Simulation summary

Formula	Space group	Method	Result
C6H14S2Te	P-1	r²SCAN+rVV10	calculated band gap 2.94 eV
LaPdCuGa	R3m	r2SCAN meta-GGA	reflectance (450 nm) 44 %; reflectance (550 nm) 47 %; reflectance (633 nm) 58 %; reflectance (650 nm) 60 %
LaYRh2B2N2	P4mm	r2SCAN meta-GGA	electrons per atom (filled shells, Rh 4d) 8.2; band centre from the Fermi level (filled shells, Rh 4d) -3.10 eV; electrons per atom (filled shells, B 2p) 2.1; band centre from the Fermi level (filled shells, B 2p) -4.72 eV; electrons per atom (filled shells, N 2p) 4.0; band centre from the Fermi level (filled shells, N 2p) -4.23 eV
ZrNiPt intermetallic	Cmcm, no. 63	r2SCAN meta-GGA	unscreened plasma energy of free electrons 3.84 eV; least unscreened plasma energy over polarisations 3.22 eV; lowest plasmon 12.85 eV; plasmonic quality −ε1/ε2 at 633 nm 0.07; sunlight absorbed by an opaque piece 39 %; daylight through a 10 nm film 19 %
Ti4MoGa3 intermetallic	I4/mmm, no. 139	r2SCAN meta-GGA	unscreened plasma energy of free electrons 2.37 eV; least unscreened plasma energy over polarisations 2.22 eV; lowest plasmon 17.46 eV; sunlight absorbed by an opaque piece 45 %; daylight through a 10 nm film 18 %; width of hyperbolic range 0.00 eV
Ag5Br2F5	P-1, no. 2	r2SCAN meta-GGA	energy of formation -0.99 eV/atom
BHf2Sb	P6_3/mmc, no. 194	r2SCAN meta-GGA	volume 18.4 Å³/atom
SrCaCd2Pb2 intermetallic	P3m1, no. 156	r2SCAN meta-GGA	interband ε2 (3 eV) 13; interband ε2 (5 eV) 4.2
PaU3S4	R-3m	r2SCAN meta-GGA	calculated band gap with spin-orbit coupling 0.00 eV
thallium magnesium ruthenium fluoride (TlMgRuF6)	Cm, no. 8	r2SCAN meta-GGA	mean Bader charge (Tl) 0.90 e; mean Bader charge (Mg) 1.80 e; mean Bader charge (Ru) 1.82 e; mean Bader charge (F) -0.75 e
calcium indium chromium fluoride (CaIn2CrF6)	Pmmn, no. 59	r²SCAN+U	volume 16.7 Å³/atom
CoGaAlS4	P4122	r2SCAN meta-GGA	energy of formation -0.85 eV/atom